Mg3SeS2 (space group Cc) was studied in HSE06 hybrid DFT, where its HSE06 BTE lattice thermal conductivity κ_L in the best-conducting direction at room temperature equals 14.24 W/(m·K).

Within HSE06 hybrid DFT, CuFNbO3 (space group P-1) (temperature: 300) (remark: without scattering by spins) is found to have a HSE06 BTE lattice thermal conductivity κ_L in the best-conducting direction at room temperature of 7.30 W/(m·K), a Tr(κ_L)/3 of the isotope-pure crystal at room temperature from the phonon Boltzmann equation with HSE06 of 5.48 W/(m·K), an a-axis lattice thermal conductivity at room temperature (BTE, HSE06) of 5.08 W/(m·K), a lattice contribution to the thermal conductivity along b at room temperature (Boltzmann transport, HSE06 hybrid functional) of 4.61 W/(m·K) and a lattice thermal conductivity along the c axis at room temperature (BTE, HSE06) of 5.98 W/(m·K).